Computed values

At the DFT (r2SCAN) level, CaAl₂Te₄ in I422, no. 97 shows a bulk modulus B of 29 GPa.

According to vdW-DF2, KBeP in P6̄m2, no. 187 has a bulk modulus B of 45 GPa.

According to DFT-PBEsol, Sr₂PdAuN in P4/mmm, no. 123 has a bulk modulus B of 68 GPa.

According to DFT-PBEsol, Ca₃VO₄ in Cmmm, no. 65 (remark: not the ground state) has a bulk modulus B of 129 GPa.